Simulation summary

FePt2Ni (P4mm), Al substituting for Fe, 1 in 8
functional: PBEsol
density of states within about 0.4 eV of the Fermi level: 1.116 states/eV per atom
spin polarisation near the Fermi level: -25.43 %
net spin moment of the cell: 27.07 μB
largest spin moment on one atom: 2.844 μB

Zr3TiS8 (#166), nanosheet, layer count 1
functional: GW (G₀W₀@r²SCAN)
theoretical smallest direct gap: 2.205 eV

TaIr (Pmma), Au substituting for Ir (site 1 of 2), 1 in 12
functional: r²SCAN
substitution energy: 1.3 eV

Ni4Au2Sn7(100) surface (#12), thickness t = 19.7 Å
functional: r²SCAN
surface energy: 0.9 J/m2